Simulation summary

Nitrogen-site oxygen in wurtzite GaN (P63mc) (charge +1) was studied in r²SCAN (remark: such values missed their lab check, which had only other elements), where its ΔE_B(Ga 2p) relative to the perfect crystal (initial state, mean of 4 atoms 2.0 Å from the defect centre) equals 0.83 eV.